Cs8Cd7In8RuF48 [Cm] / DFT (r2SCAN) (remark: the magnetic order is undecided) / magnetic moment per atom 0.06 μB/atom
PrPt3Cu2 [P6/mmm] / DFT (r2SCAN) (remark: 4f moments left out) / magnetic moment per atom 0.00 μB/atom
PrNiIn4 [Cmcm] / r2SCAN+rVV10 (remark: 4f moments left out) / magnetic moment per atom 0.00 μB/atom
Pb3UO6 [Pnma] / DFT (r2SCAN) / magnetic moment per atom 0.00 μB/atom
ScPd5Ge [P4/mmm] / DFT (r2SCAN) / magnetic moment per atom 0.00 μB/atom
Mg3Rh2Al [Fd-3m] / DFT (r2SCAN) / magnetic moment per atom 0.00 μB/atom
beta-GaO(OH) / DFT (r2SCAN) / magnetic moment per atom 0.00 μB/atom
ZnMn2Te4 [Fd-3m] / DFT (r2SCAN) / magnetic moment per atom 1.14 μB/atom
NaBe7Sn8As16 [I-4] / DFT (r2SCAN) / magnetic moment per atom 0.00 μB/atom
Al2SiTe [P-3m1] / DFT (r2SCAN) / magnetic moment per atom 0.00 μB/atom
CaGeF6 [Fm-3m] / r2SCAN+rVV10 / magnetic moment per atom 0.00 μB/atom
Nd4C2O [R-3m] / r2SCAN+D4 (remark: 4f moments left out) / magnetic moment per atom 0.00 μB/atom
LiZr3N4 [I4/mmm] / DFT (r2SCAN) / magnetic moment per atom 0.00 μB/atom
L12 CrNi3 [Pm-3m] / DFT (r2SCAN) / magnetic moment per atom 0.55 μB/atom
Ti3MoNi [Cmcm] / DFT (r2SCAN) / magnetic moment per atom 0.00 μB/atom
CuCd24Be7Se32 [P-43m] / r2SCAN+rVV10 (remark: the magnetic order is undecided) / magnetic moment per atom 0.02 μB/atom